- Nb2Be [I4/mcm]: r2SCAN meta-GGA energy of formation -0.11 eV/atom
- Ag2VO2(AsO4) [P-1]: r2SCAN+rVV10 net moment 0.00 μB/atom